Simulation summary

Q: What does non-SCC DFTB+LJ (tight binding) give for C₈H₄N₂ in P2₁/c, #14 (at 1.5 GPa)?
A: The hole mass (harmonic mean over directions) is 4.863 m_e.

Q: What does r2SCAN give for SnBa₂Te₃ in C2/c, #15 (+1.5% (001) biaxial strain, out-of-plane dimension fixed) (remark: doubtful)?
A: The hole mass (harmonic mean over directions) is 1.206 m_e.

Q: What does GLLB-SC give for cubic CaSiO₃ perovskite (remark: doubtful)?
A: The hole mass (harmonic mean over directions) is 1.883 m_e.

Q: What does rev-vdW-DF2 give for PtSn₄S₁₀ in C2/m, #12?
A: The hole mass (harmonic mean over directions) is 0.698 m_e.